Simulation summary

bixbyite In2O3 (Ia-3), Sc on In's site, C2-symmetric In site, neutral, 1e20 defects/cm³ | HSE06 (partly with r2SCAN force constants) + T-matrix and Boltzmann transport (remark: the same calculation in r2SCAN missed its lab check) | lattice thermal conductivity (LTC) at T = 200 K: 20.9 W/(m·K) | lattice thermal conductivity (LTC) at T = 400 K: 9.05 W/(m·K) | lattice thermal conductivity (LTC) at T = 600 K: 6.09 W/(m·K)
3C-SiC (F-43m), Gd on Si's site, charge -1, no free-carrier scattering, 1e20 defects/cm³ | HSE06 (partly with r2SCAN force constants) + T-matrix and Boltzmann transport (remark: the same calculation in r2SCAN missed its lab check on dopants that give free carriers; the defect's scattering is probably a little low; from a small supercell, whose images affect the defect strongly) | lattice thermal conductivity (LTC) at T = 200 K: 203 W/(m·K) | lattice thermal conductivity (LTC) at T = 400 K: 147 W/(m·K) | lattice thermal conductivity (LTC) at T = 600 K: 113 W/(m·K)
alpha-alumina, Hf_Al, +1 charge state, 1 × 10²⁰ defects per cm³, excluding scattering by free carriers, isotropic average | PBEsol (partly with r2SCAN force constants) + T-matrix and Boltzmann transport (remark: the same calculation in r2SCAN missed its lab check on dopants that give free carriers; the defect's scattering is probably a little low; may not be converged in the phonon mesh) | lattice thermal conductivity (LTC) at T = 200 K: 37.7 W/(m·K) | lattice thermal conductivity (LTC) at T = 400 K: 19.0 W/(m·K) | lattice thermal conductivity (LTC) at T = 600 K: 13.1 W/(m·K)
zinc-blende boron arsenide, Si_B, q = +1, n_def = 1 × 10²⁰ cm⁻³, no scattering by free carriers | PBEsol (partly with r2SCAN force constants) + T-matrix and Boltzmann transport (remark: the same calculation in r2SCAN missed its lab check on dopants that give free carriers) | lattice thermal conductivity (LTC) at T = 200 K: 379 W/(m·K) | lattice thermal conductivity (LTC) at T = 400 K: 229 W/(m·K) | lattice thermal conductivity (LTC) at T = 600 K: 166 W/(m·K)
indium gallium zinc oxide (R3m), Zr_In, orientationally averaged, ordered configuration, 1×10²⁰ cm⁻³ defects in the +1 charge state, without scattering by free carriers | r2SCAN + T-matrix and Boltzmann transport (remark: this method missed its lab check on dopants that give free carriers; the defect's scattering is probably a little low; the change in the bonds probably reaches beyond the atoms calculated; the real, disordered material conducts heat much less well) | lattice thermal conductivity (LTC) at T = 200 K: 40.2 W/(m·K) | lattice thermal conductivity (LTC) at T = 400 K: 16.6 W/(m·K) | lattice thermal conductivity (LTC) at T = 600 K: 10.5 W/(m·K)
zinc-blende gallium phosphide (F-43m), vacancy on the Ga sublattice, q = -3, n_def = 1 × 10²⁰ cm⁻³, no scattering by free carriers | r2SCAN + T-matrix and Boltzmann transport (remark: this method missed its lab check on dopants that give free carriers; the defect's scattering is probably a little low; the change in the bonds probably reaches beyond the atoms calculated; a lower structure may have been missed; this charge state may not be the stable one) | lattice thermal conductivity (LTC) at T = 200 K: 43.9 W/(m·K) | lattice thermal conductivity (LTC) at T = 400 K: 26.2 W/(m·K) | lattice thermal conductivity (LTC) at T = 600 K: 19.6 W/(m·K)
alpha-Ga2O3 (R-3c), Hf on Ga's site, charge +1, no free-carrier scattering, 1e20 defects/cm³, averaged over directions | PBEsol (partly with r2SCAN force constants) + T-matrix and Boltzmann transport (remark: the same calculation in r2SCAN missed its lab check on dopants that give free carriers; the defect's scattering is probably a little low) | lattice thermal conductivity (LTC) at T = 200 K: 20.1 W/(m·K) | lattice thermal conductivity (LTC) at T = 400 K: 9.62 W/(m·K) | lattice thermal conductivity (LTC) at T = 600 K: 6.53 W/(m·K)
C (Fd-3m), interstitial W, neutral, 1e20 defects/cm³ | PBEsol (partly with r2SCAN force constants) + T-matrix and Boltzmann transport (remark: the same calculation in r2SCAN missed its lab check; from a small supercell, whose images affect the defect strongly) | lattice thermal conductivity (LTC) at T = 200 K: 418 W/(m·K) | lattice thermal conductivity (LTC) at T = 400 K: 333 W/(m·K) | lattice thermal conductivity (LTC) at T = 600 K: 314 W/(m·K)
wurtzite gallium nitride (P63mc), Bi_Ga, direction-averaged, at a neutral defect density of 1e20 cm^-3 | HSE06 (partly with r2SCAN force constants) + T-matrix and Boltzmann transport (remark: the same calculation in r2SCAN missed its lab check) | lattice thermal conductivity (LTC) at T = 200 K: 99.8 W/(m·K) | lattice thermal conductivity (LTC) at T = 400 K: 65.5 W/(m·K) | lattice thermal conductivity (LTC) at T = 600 K: 50.2 W/(m·K)
baddeleyite-type hafnium oxide, As_O, three-coordinate oxygen site with arsenic relaxed off center, charge state -1, defect density 1 × 10^20 cm^-3, without electron-phonon scattering, orientationally averaged | HSE06 (partly with r2SCAN force constants) + T-matrix and Boltzmann transport (remark: the same calculation in r2SCAN missed its lab check on dopants that give free carriers; the defect's scattering is probably a little low; the host's anharmonic force constants fit less well than usual) | lattice thermal conductivity (LTC) at T = 200 K: 13.1 W/(m·K) | lattice thermal conductivity (LTC) at T = 400 K: 7.45 W/(m·K) | lattice thermal conductivity (LTC) at T = 600 K: 5.40 W/(m·K)
diamond cubic silicon (Fd-3m), Ta_Si, 1 × 10²⁰ cm⁻³ neutral defects, each with 1 unpaired spin | HSE06 (partly with r2SCAN force constants) + T-matrix and Boltzmann transport (remark: the same calculation in r2SCAN missed its lab check; leaves out scattering by the defect's spin or reorientation; rough, as its electronic state depends on the k-points) | lattice thermal conductivity (LTC) at T = 200 K: 68.3 W/(m·K) | lattice thermal conductivity (LTC) at T = 400 K: 43.9 W/(m·K) | lattice thermal conductivity (LTC) at T = 600 K: 33.2 W/(m·K)
wurtzite BeO (P63mc), P on O's site, charge -1, no free-carrier scattering, 1e20 defects/cm³, averaged over directions | r2SCAN + T-matrix and Boltzmann transport (remark: this method missed its lab check on dopants that give free carriers; the defect's scattering is probably a little low; the change in the bonds probably reaches beyond the atoms calculated) | lattice thermal conductivity (LTC) at T = 200 K: 268 W/(m·K) | lattice thermal conductivity (LTC) at T = 400 K: 137 W/(m·K) | lattice thermal conductivity (LTC) at T = 600 K: 95.6 W/(m·K)
zinc-blende boron nitride, Li_i, q = +1, n_def = 1 × 10²⁰ cm⁻³, no scattering by free carriers | PBEsol (partly with r2SCAN force constants) + T-matrix and Boltzmann transport (remark: the same calculation in r2SCAN missed its lab check on dopants that give free carriers; the defect's scattering is probably a little low) | lattice thermal conductivity (LTC) at T = 200 K: 1350 W/(m·K) | lattice thermal conductivity (LTC) at T = 400 K: 472 W/(m·K) | lattice thermal conductivity (LTC) at T = 600 K: 337 W/(m·K)
zinc-blende aluminum antimonide, O_Sb, defect charge -1, O in a relaxed off-site position, scattering by free carriers excluded, 1e20 defects per cm³ | HSE06 (partly with r2SCAN force constants) + T-matrix and Boltzmann transport (remark: the same calculation in r2SCAN missed its lab check on dopants that give free carriers; the defect's scattering is probably a little low) | lattice thermal conductivity (LTC) at T = 200 K: 14.9 W/(m·K) | lattice thermal conductivity (LTC) at T = 400 K: 10.4 W/(m·K) | lattice thermal conductivity (LTC) at T = 600 K: 8.34 W/(m·K)
β-silicon nitride, Be_Si, -2 charge state, 1 × 10²⁰ defects per cm³, excluding scattering by free carriers, isotropic average | PBEsol (partly with r2SCAN force constants) + T-matrix and Boltzmann transport (remark: the same calculation in r2SCAN missed its lab check on dopants that give free carriers; the defect's scattering is probably a little low; the change in the bonds probably reaches beyond the atoms calculated; this method makes the pure crystal's conductivity far too high) | lattice thermal conductivity (LTC) at T = 200 K: 212 W/(m·K) | lattice thermal conductivity (LTC) at T = 400 K: 92.9 W/(m·K) | lattice thermal conductivity (LTC) at T = 600 K: 58.8 W/(m·K)
zinc-blende GaAs (F-43m), interstitial Al, charge +3, no free-carrier scattering, 1e20 defects/cm³ | PBEsol (partly with r2SCAN force constants) + T-matrix and Boltzmann transport (remark: the same calculation in r2SCAN missed its lab check on dopants that give free carriers; the defect's scattering is probably a little low) | lattice thermal conductivity (LTC) at T = 200 K: 32.1 W/(m·K) | lattice thermal conductivity (LTC) at T = 400 K: 17.3 W/(m·K) | lattice thermal conductivity (LTC) at T = 600 K: 11.9 W/(m·K)
zinc-blende boron phosphide, Sb_B, defect conc. 1E20/cm³, charge 0 | PBEsol (partly with r2SCAN force constants) + T-matrix and Boltzmann transport (remark: the same calculation in r2SCAN missed its lab check; rough, as its electronic state depends on the k-points) | lattice thermal conductivity (LTC) at T = 200 K: 169 W/(m·K) | lattice thermal conductivity (LTC) at T = 400 K: 107 W/(m·K) | lattice thermal conductivity (LTC) at T = 600 K: 83.6 W/(m·K)
wurtzite aluminum nitride, Pb_Al, -1 charge state, 1 × 10²⁰ defects per cm³, excluding scattering by free carriers, isotropic average | PBEsol (partly with r2SCAN force constants) + T-matrix and Boltzmann transport (remark: the same calculation in r2SCAN missed its lab check on dopants that give free carriers; the defect's scattering is probably a little low) | lattice thermal conductivity (LTC) at T = 200 K: 98.9 W/(m·K) | lattice thermal conductivity (LTC) at T = 400 K: 73.2 W/(m·K) | lattice thermal conductivity (LTC) at T = 600 K: 56.8 W/(m·K)
B3 aluminum phosphide, Mo_Al, q = +1, S = 2/2, without phonon–carrier scattering, n_def = 1×10²⁰ cm⁻³ | PBEsol (partly with r2SCAN force constants) + T-matrix and Boltzmann transport (remark: the same calculation in r2SCAN missed its lab check on dopants that give free carriers; the defect's scattering is probably a little low; leaves out scattering by the defect's spin or reorientation) | lattice thermal conductivity (LTC) at T = 200 K: 56.7 W/(m·K) | lattice thermal conductivity (LTC) at T = 400 K: 31.1 W/(m·K) | lattice thermal conductivity (LTC) at T = 600 K: 21.8 W/(m·K)
zinc-blende InP (F-43m), Sb on P's site, neutral, 1e20 defects/cm³ | PBEsol (partly with r2SCAN force constants) + T-matrix and Boltzmann transport (remark: the same calculation in r2SCAN missed its lab check) | lattice thermal conductivity (LTC) at T = 200 K: 33.8 W/(m·K) | lattice thermal conductivity (LTC) at T = 400 K: 17.9 W/(m·K) | lattice thermal conductivity (LTC) at T = 600 K: 11.8 W/(m·K)
zinc-blende gallium antimonide (F-43m), P_Sb, defect conc. 1E20/cm³, charge 0 | PBEsol (partly with r2SCAN force constants) + T-matrix and Boltzmann transport (remark: the same calculation in r2SCAN missed its lab check; the host's gap nearly or wholly closes in this functional) | lattice thermal conductivity (LTC) at T = 200 K: 31.4 W/(m·K) | lattice thermal conductivity (LTC) at T = 400 K: 16.2 W/(m·K) | lattice thermal conductivity (LTC) at T = 600 K: 10.3 W/(m·K)